Simulation summary

monoclinic NiAl7 (C2/m)
functional: EAM (force field)
bulk modulus B: 89 GPa

tetragonal Sc4Nb3VSi4 (I-42m)
functional: DFT-PBEsol
formation enthalpy: -0.67 eV/atom

monoclinic MgSiO3 (P21/m)
functional: GW (G0W0 from r2SCAN)
calculated Eg (direct): 8.319 eV
lab value: MgSiO3 (enstatite, Pbca): band gap 8.8 eV (300 K, normal-incidence specular reflectance)

rhombohedral SnCd3SeTe3 (R3m)
functional: DFT-r2SCAN
DOS near EF (about ±0.2 eV): 0.024 states/eV per atom

monoclinic NaSbO2 (C2/c)
functional: MACE-MPA-0+D3(BJ) (machine-learned potential)
remark: doubtful: it relaxed to a cell whose proportions differ from the given one's by over 8%; without LO-TO splitting
maximum zone-center phonon frequency (no LO-TO splitting): 557 1/cm

ZrFe4Au (F-43m)
functional: DFT-r2SCAN
mean atomic volume: 14.1 Å3/atom

tetragonal YCuP2 (I-4m2)
functional: DFT-r2SCAN
formation enthalpy: -0.93 eV/atom

tetragonal Al3PAs2 (I-4m2), (001) biaxial strain, ε = -2%
functional: PET-MAD-S 1.6 (machine-learned potential)
strain energy per atom: 6.399 meV atom⁻¹
average in-plane stress (σxx + σyy)/2 (tensile > 0): -2.379 GPa

Zn2HgSeTe2 (Cm)
functional: DFT-r2SCAN
remark: without LO-TO splitting
maximum zone-center phonon frequency (no LO-TO splitting): 205 1/cm

orthorhombic YCuSe2 (Pnma)
functional: DFT-r2SCAN
me*: 0.68 m₀

TiSi2-type RuAl2, +0.75% uniaxial deformation along [010]
functional: LAK
strain energy per atom: 0.731 meV atom⁻¹
applied uniaxial stress (σ > 0 for tension): 2.261 GPa

monoclinic Cs3Rb3H3Br2Cl (Cm)
functional: DFT-r2SCAN
εs: 6.6